Computed values

## 4H-SiC [P63mc], Hf on C's site, 4H polytype, hexagonal (h) C site, neutral, Hf relaxed off the site, like an interstitial beside a vacancy, 1e20 defects/cm³
HSE06 (partly with r2SCAN force constants) + T-matrix and Boltzmann transport results
remark: the same calculation in r2SCAN missed its lab check; from a small supercell, whose images affect the defect strongly
lattice thermal conductivity perpendicular to the c axis at room temperature: 105 W/m·K
lattice thermal conductivity along the c axis at room temperature: 99.2 W/m·K